r2SCAN meta-GGA run on MgPd3In3 [R-3m], neutral Pd vacancy, 28-atom cell finished: density of states within about 0.4 eV of the Fermi level = 0.372 states/eV per atom
r2SCAN+D3(BJ) run on Ta2NbIr [#131], Ag replacing Ir, substitution level 1/8 finished: density of states within about 0.4 eV of the Fermi level = 0.653 states/eV per atom
HSEsol run on Au2GaSn2 [#36] finished: density of states within about 0.4 eV of the Fermi level = 0.225 states/eV per atom
mBEEF run on HfTa5C6 [P-3m1], neutral Hf-on-Ta antisite (site 2 of 3), 48-atom cell finished: density of states within about 0.4 eV of the Fermi level = 0.292 states/eV per atom
DFT (PBEsol) run on Ti5Ru4Ga [#123], neutral Ru-on-Ga antisite, calculated in a cell of 40 atoms finished: density of states within about 0.4 eV of the Fermi level = 0.477 states/eV per atom
r2SCAN+SOC run on GaAl4Se7 [#31] (remark: doubtful: the average over energy may be far from the value at the Fermi level itself, and can even change the other way) finished: density of states within about 0.4 eV of the Fermi level = 0.229 states/eV per atom
DFT-LDA run on Co3Zn2Ge2 [#166] finished: density of states within about 0.4 eV of the Fermi level = 0.706 states/eV per atom
HSE06 hybrid DFT run on CuZn2GaSe4 [#160], neutral Ga monovacancy, calculated in a cell of 32 atoms finished: density of states within about 0.4 eV of the Fermi level = 0.222 states/eV per atom
DFT (PBEsol) run on Sc8Se3S4 [C2/m], neutral Se interstitial, 30-atom cell finished: density of states within about 0.4 eV of the Fermi level = 0.488 states/eV per atom
MVS run on Ce4Rh12Si [#229] finished: density of states within about 0.4 eV of the Fermi level = 0.925 states/eV per atom
HSE06 hybrid DFT run on Sc3Rh2In3 [#189] finished: density of states within about 0.4 eV of the Fermi level = 0.474 states/eV per atom
HSE06 hybrid DFT run on V3C2 [#63] finished: density of states within about 0.4 eV of the Fermi level = 0.345 states/eV per atom